Computed values

Formula  System  Functional  Remark  Result
Cl interstitial in amorphous Ga-Zn-O (Ga:Zn = 1:1)  site where the -1 charge state is a chloride anion, Cl coordinated to three Zn atoms at 2.39, 2.46 and 2.75 Å, EF at the conduction band edge, with respect to 1/2 Cl2  HSE  a learned potential made the glass; not checked against measurements; one site in one model  E^f (q = -1) -0.77 eV
SiH3 on Cl/Rh(111) at an Cl precoverage of 6.0 atoms/nm²  surface cell area 1.01 nm²  optB88-vdW//rev-vdW-DF2  the same calculation in rev-vdW-DF2 missed its lab check on clean surfaces; a bond is so stretched that an adsorbate may be little more than its pieces; an adsorbed state may be short-lived  formation energy referenced to gas-phase SiH4 and H2 -1.58 eV
CHC(O)CF2O adsorbed on Cu(111)  -  optB88-vdW//rev-vdW-DF2  the same calculation in rev-vdW-DF2 missed its lab check  formation energy relative to CH4(g), H2O(g), HF(g) and H2(g) 5.75 eV
N on O's site in amorphous In-Ga-Zn oxide (In:Ga:Zn = 2:1:3)  at an O site originally bonded to In at 2.05 Å, Zn at 2.16 Å, In at 2.28 Å, In at 2.29 Å, Fermi level at the conduction band minimum, against ½N2 and ½O2  HSE  a learned potential made the glass; not checked against measurements, and a related check on crystals missed; one site in one model  E^f (q = +1) 5.15 eV; E^f (q = -1) 4.16 eV
Ti(N(CH3)2)2Cp adsorbed on Al-terminated γ-TiAl(110)  -  r2SCAN+rVV10//rev-vdW-DF2  the same calculation in rev-vdW-DF2 missed its lab check; the slab's lower magnetic state isn't used  formation energy relative to Ti(s), CH4(g), NH3(g) and H2(g) 6.71 eV
N on O's site in amorphous In2O3  at an O site originally bonded to In at 2.09 Å, In at 2.10 Å, In at 2.17 Å, Fermi level at the conduction band minimum, against ½N2 and ½O2  DD-PBE0  a learned potential made the glass; not checked against measurements, and a related check on crystals missed; a single hole may be bound too weakly; one site in one model  E^f (q = 0) 4.43 eV
interstitial F in amorphous In-Ga oxide (In:Ga = 1:5)  at a site where it rests at charge -1 as a fluoride ion, with F bonded to Ga at 1.98 Å, Ga at 2.04 Å, Fermi level at the conduction band minimum, against ½F2  HISS  a learned potential made the glass; not checked against measurements; one site in one model  E^f (q = -1) -3.73 eV
N on O's site in amorphous In-Ga-Zn oxide (In:Ga:Zn = 3:2:1)  at an O site originally bonded to Ga at 1.97 Å, In at 2.12 Å, In at 2.19 Å, In at 2.22 Å, Fermi level at the conduction band minimum, against ½N2 and ½O2  DD-PBE0  a learned potential made the glass; not checked against measurements, and a related check on crystals missed; a single hole may be bound too weakly; one site in one model  E^f (q = 0) 4.73 eV